First-principles data

The (11-20) face of lithium niobite (LiNbO2) (7.2 Å film) was studied in r2SCAN, where its electron affinity equals 2.48 eV.